Calculations on a native Na interstitial in Na3As (sodium arsenide) in P6_3/mmc (optimal growth conditions for forming the defect) with r²SCAN with HSE06 band edges yield a defect formation energy at the valence band maximum (q = +1) of -0.50 eV and a defect formation energy at the valence band maximum (q = 0) of 0.23 eV.
With r2SCAN, we obtain for a (11-2)-oriented BaMg2Si2O7 surface in C2/c (top layer Ba, then BaO and 4 O) a perpendicular relaxation of the outermost barium atoms away from the slab's central plane of -0.42 Å.